We ran GGA-PBE on CdFeCr4S8 (F-43m, cubic) (remark: not the ground state) and found that its volume is 18.9 A^3/atom. We ran r²SCAN on TiZn2 (Fd-3m, cubic) and found that its elastic tensor component C44 is 81.34 GPa, its largest local magnetic moment (spin contribution) is 1.047 μ_B, its isotropic Poisson ratio (VRH) is 0.228, its longitudinal wave velocity of the polycrystalline aggregate is 5.787 km/s, its polycrystalline transverse sound velocity is 3.437 km/s and its θD from the mean sound velocity is 461.8 K. When Nb4CN3 (Pmm2, orthorhombic) (under 9 GPa) is calculated with GGA-PBE, the volume is 10.8 A^3/atom. We ran GGA-PBE on Sc2Ni2Sn (P4/mbm) (-0.75% uniaxial strain along [001]) and found that its DOS near EF (about ±0.2 eV) is 0.699 states/eV per atom, its strain energy is 0.247 meV/atom and its uniaxial stress (+ tensile, − compressive) is -0.553 GPa. When NbMoCo6 (P-6m2, hexagonal) (under 2.5 GPa) is calculated with PET-OMat-S (machine-learned potential), the volume is 11.6 A^3/atom. In the lab, unstrained InN (P63mc) shows a band gap of 0.7 eV (300 K, direct). We ran HSEsol on rock-salt InN (cell parameters taken from ScN) and found that its calculated Eg^dir is 3.286 eV. When LiCdPtSn (F-43m, cubic) is calculated with r²SCAN, the volume is 17.6 A^3/atom. We ran GGA-PBEsol on KCaCO3F (P-6m2, hexagonal) and found that its calculated Eg^dir is 4.561 eV. When Nb2C (P-3m1, trigonal) ([11-20] axis strained uniaxially by -0.75%) is calculated with GGA-PBE, the DOS near EF (about ±0.2 eV) is 0.453 states/eV per atom, the strain energy is 0.663 meV/atom and the uniaxial stress (+ tensile, − compressive) is -1.924 GPa. When MgCoSnO4 (Pnma, orthorhombic) is calculated with r²SCAN, the net magnetic moment μ is 0.43 μ_B/atom. Experimentally, CdSe (P63mc) has a bulk modulus of 53 GPa. We ran PBE+U on sphalerite-type CdSe and found that its K0 is 45 GPa. When Sr2ZrHfO6 (P4/mbm, tetragonal) is calculated with GGA-PBE (remark: doubtful: it includes the strain energy of another functional's geometry), the energy relative to the ordered I4/m structure is 0.354 meV/atom. We ran EAM (force field) on PtCu4 (R-3m, rhombohedral) and found that its VRH shear modulus G is 40.80 GPa, its Young's modulus (Voigt–Reuss–Hill average) is 111.4 GPa, its elastic tensor component C11 is 210.8 GPa, its elastic tensor component C12 is 112.9 GPa, its elastic tensor component C13 is 89.58 GPa and its elastic tensor component C33 is 233.0 GPa. We ran DFT-LDA on CoNiSi4 (C2/m) (+2% biaxial strain in the (001) plane) (remark: doubtful: the average over energy may be far from the value at the Fermi level itself, and can even change the other way) and found that its DOS near EF (about ±0.4 eV) is 0.193 states/eV per atom. When TlBi2 (P6/mmm, hexagonal) is calculated with r²SCAN (remark: doubtful), the average vF is 10.67 10⁵ m/s. When KLiNb2O6 (R3m, rhombohedral) (R3m-ordered, unlike-pair fraction 70%) is calculated with WC (remark: doubtful: it includes the strain energy of another functional's geometry), the energy relative to the ordered R3 structure is 228.9 meV/atom.